{"compound": "a shorted capacitor of wurtzite Al0.67Sc0.33N (0001) between Al(111) electrodes", "system": "8 cation planes thick, ordered alloy with zigzag chains of the rarer cation, fcc Al strained to fit the film, abrupt single-domain model, with 1 N removed and 1 O added for each outermost cation at its top interface, polarized away from the top interface", "method": "LDA on r²SCAN+rVV10 geometries", "remark": "not checked against measurements; an electrode reconstructed in the reference capacitor; includes any change in the interface's reconstruction", "energy change from the stoichiometric interface (relative to N2 and O2 at 0 K, uncorrected) [eV per N replaced]": -2.30}